We ran r²SCAN+rVV10 on triclinic C₂₆H₆F₁₀N₂ [P1̄, #2] and found that its number of 2p electrons per carbon atom in filled states is 2.5, its DOS-weighted average of E − E_VBM over occupied C 2p states is -5.15 eV, its number of 1s electrons per hydrogen atom in filled states is 0.7, its DOS-weighted average of E − E_VBM over occupied H 1s states is -5.74 eV, its number of 2p electrons per nitrogen atom in filled states is 3.6 and its DOS-weighted average of E − E_VBM over occupied N 2p states is -3.12 eV.
When hexagonal SrCu₃Ga₂ [P6/mmm, #191] is calculated with r²SCAN, the number of 3d electrons per copper atom in filled states is 9.7, the E_F-referenced center of mass of the occupied Cu 3d partial DOS is -3.31 eV, the number of 4s electrons per gallium atom in filled states is 1.4, the E_F-referenced center of mass of the occupied Ga 4s partial DOS is -6.63 eV, the number of 4p electrons per gallium atom in filled states is 2.7 and the E_F-referenced center of mass of the occupied Ga 4p partial DOS is -3.20 eV.
When orthorhombic ErPdGa₂ [Cmcm, #63] is calculated with r²SCAN, the number of 4p electrons per gallium atom in filled states is 2.2 and the E_F-referenced center of mass of the occupied Ga 4p partial DOS is -2.97 eV.
When triclinic C₈H₈NO₉Pr [P1̄, #2] is calculated with r²SCAN+rVV10, the number of 2p electrons per nitrogen atom in filled states is 3.7, the DOS-weighted average of E − E_VBM over occupied N 2p states is -6.48 eV, the number of 1s electrons per hydrogen atom in filled states is 0.5, the DOS-weighted average of E − E_VBM over occupied H 1s states is -6.74 eV, the number of 5d electrons per praseodymium atom in filled states is 1.1 and the DOS-weighted average of E − E_VBM over occupied Pr 5d states is -4.20 eV.
We ran r²SCAN+U on trigonal AgNi₃O₂F₆ [P3̄m1, #164] and found that its number of 2p electrons per fluorine atom in filled states is 5.7 and its E_F-referenced center of mass of the occupied F 2p partial DOS is -4.30 eV.
We ran r²SCAN on Au12In3Sn [Pmm2] and found that its number of 5d electrons per gold atom in filled states is 9.7, its E_F-referenced center of mass of the occupied Au 5d partial DOS is -4.63 eV, its number of 5s electrons per indium atom in filled states is 1.3, its E_F-referenced center of mass of the occupied In 5s partial DOS is -6.24 eV, its number of 5p electrons per indium atom in filled states is 2.4 and its E_F-referenced center of mass of the occupied In 5p partial DOS is -4.16 eV.
We ran r²SCAN on monoclinic CoIr₆Zn [C2/m, #12] and found that its number of 3d electrons per cobalt atom in filled states is 7.6, its E_F-referenced center of mass of the occupied Co 3d partial DOS is -2.72 eV, its number of 5d electrons per iridium atom in filled states is 7.9, its E_F-referenced center of mass of the occupied Ir 5d partial DOS is -3.55 eV, its number of 3d electrons per zinc atom in filled states is 9.9 and its E_F-referenced center of mass of the occupied Zn 3d partial DOS is -7.39 eV.
We ran r²SCAN on ZrRhIrCu [Pmmm] and found that its number of 4d electrons per zirconium atom in filled states is 3.0, its E_F-referenced center of mass of the occupied Zr 4d partial DOS is -3.09 eV, its number of 4d electrons per rhodium atom in filled states is 8.4, its E_F-referenced center of mass of the occupied Rh 4d partial DOS is -2.44 eV, its number of 5d electrons per iridium atom in filled states is 8.1 and its E_F-referenced center of mass of the occupied Ir 5d partial DOS is -2.61 eV.
We ran r²SCAN on triclinic LiCdBO₃ (lithium cadmium borate) [P1̄, #2] and found that its number of 4d electrons per cadmium atom in filled states is 9.9, its DOS-weighted average of E − E_VBM over occupied Cd 4d states is -6.37 eV, its number of 2p electrons per boron atom in filled states is 1.1, its DOS-weighted average of E − E_VBM over occupied B 2p states is -4.19 eV, its number of 2p electrons per oxygen atom in filled states is 5.1 and its DOS-weighted average of E − E_VBM over occupied O 2p states is -2.62 eV.
When triclinic C₂₂H₂₀N₂O₁₈U₂ [P1̄, #2] is calculated with r²SCAN+rVV10, the number of 5f electrons per uranium atom in filled states is 2.6, the DOS-weighted average of E − E_VBM over occupied U 5f states is -1.82 eV, the number of 2p electrons per carbon atom in filled states is 2.5, the DOS-weighted average of E − E_VBM over occupied C 2p states is -5.24 eV, the number of 2p electrons per oxygen atom in filled states is 4.6 and the DOS-weighted average of E − E_VBM over occupied O 2p states is -3.11 eV.
When rhombohedral TlAsTe₂ [R3m, #160] is calculated with r²SCAN+rVV10, the number of 6s electrons per thallium atom in filled states is 1.9, the DOS-weighted average of E − E_VBM over occupied Tl 6s states is -5.30 eV, the number of 6p electrons per thallium atom in filled states is 1.2, the DOS-weighted average of E − E_VBM over occupied Tl 6p states is -4.10 eV, the number of 4s electrons per arsenic atom in filled states is 1.9 and the DOS-weighted average of E − E_VBM over occupied As 4s states is -10.53 eV.
We ran r²SCAN on Sr2In4Ga3Al [P-4m2] and found that its number of 5s electrons per indium atom in filled states is 1.1, its E_F-referenced center of mass of the occupied In 5s partial DOS is -6.13 eV, its number of 5p electrons per indium atom in filled states is 2.2, its E_F-referenced center of mass of the occupied In 5p partial DOS is -3.38 eV, its number of 4s electrons per gallium atom in filled states is 1.1 and its E_F-referenced center of mass of the occupied Ga 4s partial DOS is -6.59 eV.